Computed values

* AlGa₂N₃ in Cm, ordered Cm structure with 39% unlike-atom pairs: DFT (r2SCAN) energy relative to the Cm order with 44% unlike pairs -0.709 meV/atom